Formula & Space group & Functional & Result \\
\hline
NiCo2Fe & P4/mmm & GGA-PBEsol & density 9.113 g/cm³; mean distance to the nearest neighbour 2.461 Å; lattice constant a 3.480 Å; lattice constant c 3.496 Å; mean distance from the Co site to its 12 nearest neighbours 2.465 Å \\
AuInSb2 & P3m1 & GGA-PBEsol & density 7.427 g/cm³; mean distance to the nearest neighbour 2.693 Å; lattice constant a 4.295 Å; lattice constant c 7.773 Å; mean distance from the Au site to its 4 nearest neighbours 2.667 Å \\
Li2NiCuO4 & P2/m & GGA-PBEsol & density 4.882 g/cm³; mean distance to the nearest neighbour 1.912 Å; lattice constant a 4.976 Å; lattice constant b 2.770 Å; lattice constant c 5.029 Å; β of the conventional cell 101.0 ° \\
ZrHfSr2O6 & Pmm2 & GGA-PBEsol & density 6.418 g/cm³; mean distance to the nearest neighbour 2.160 Å; lattice constant a 4.104 Å; lattice constant b 8.212 Å; lattice constant c 4.153 Å; mean distance from the Zr site to its 6 nearest neighbours 2.069 Å \\